First-principles data

Within r2SCAN+U, FeIrF6 in R-3 is found to have a computed band gap E_g of 1.14 eV.
α-PbO2-type germanium(IV) oxide in Pbcn was studied in HSE, where its computed min. direct gap equals 4.07 eV, its mass density equals 6.38 g/cc and its signed distance to the hull of all other phases (positive above) equals 38 meV atom⁻¹. When GeO2 (rutile, P42/mnm) is measured, the band gap is 4.6 eV and the density is 6.286 g/cm³ (293 K, X-ray).
Within GGA-PBE, IrPt8B in P-31m is found to have a total magnetic moment per atom of 0.00 μ_B/atom.
Within r2SCAN+rVV10, RbLiPtTe2 in P21/m is found to have a total magnetic moment per atom of 0.00 μ_B/atom.
Within GGA-PBE, Mn2Fe7Pt3Si8 in Pmmm is found to have a volume per atom of 11.8 Å³ per atom.
Within r²SCAN, KCuH2 in I4/mcm is found to have a total magnetic moment per atom of 0.00 μ_B/atom.
Within HSE, BeThF6 in Fm-3m is found to have a computed band gap E_g of 9.14 eV.
MnFe2O6 in P312 was studied in r²SCAN, where its mass density equals 5.20 g/cc, its signed distance to the hull of all other phases (positive above) equals 19 meV atom⁻¹ and its crystal binding energy relative to isolated atoms equals 4.88 eV per atom.
RbCaCl3 (rubidium calcium trichloride) in R-3c was studied in HSE, where its computed band gap E_g equals 6.70 eV.
Within r2SCAN+rVV10, Hg2SnSe4 in Pmn21 is found to have a modulus of rigidity of 14 GPa and an elastic modulus of 36 GPa.
Within HSE, RbNa2ScF6 in R3c is found to have a computed band gap E_g of 8.89 eV.
GdAuAl4Ge2 in R-3m was studied in r²SCAN, where its ΔE_f equals -0.51 eV per atom.
Within PBEsol+DMFT at 600 K, paramagnetic, BaMn2O3 in Immm (double counting: following, kelvin: 600) is found to have a paramagnetic DFT+DMFT gap of 2.7 eV, a maximum persistent local moment μ_loc (one Cartesian component, paramagnetic DMFT) of 4.8 Bohr magnetons and a largest instantaneous local magnetic moment along one axis from DMFT of 4.83 Bohr magnetons.
AlB3O6 (aluminium metaborate) in I212121 was studied in GGA-PBE, where its computed band gap E_g equals 5.50 eV.
BeB in Pm-3m (no spin) was studied in GGA-PBE, where its ΔE_f equals 0.70 eV per atom.
Within HSE, BaZr(BO3)2 (barium zirconium borate) in R-3c is found to have a total magnetic moment per atom of 0.00 μ_B/atom.